Computed values

r2SCAN meta-GGA run on am-InGaZnO4, O atom (bonded to 1 In and 2 Ga; 2.74 Å from the defect) at an O vacancy holding one H (charge -1; as H on metal; the missing O was bonded to 2 Ga and 1 Zn; nearest metals Ga at 1.6 Å, Zn at 1.6 Å, Ga at 1.9 Å, Zn at 3.6 Å and Ga at 3.8 Å) (remark: such values missed their lab check; a learned potential made the glass; metals trap two of the electrons, and in HSE06 such forms are almost never as stable as charge +1; includes a lasting rearrangement of the glass) finished: quadrupole coupling C_Q of ¹⁷O = 5.91 MHz, field-gradient asymmetry η = 0.45